Calculations on lanthanum orthotantalate [Pbca] with HSEsol yield a heat of formation of -3.42 eV per atom.
With r²SCAN, we obtain for Sr3Ga3N5 (strontium gallium nitride) [P-1] a heat of formation of -0.77 eV per atom.
Calculations on the V-Zn compound VZn6 [Fm-3m] with r2SCAN+rVV10 yield a heat of formation of 0.00 eV per atom.
With r2SCAN+rVV10, we obtain for BaLaAuS3 (barium lanthanum gold sulfide) [Cmcm] a heat of formation of -1.89 eV per atom.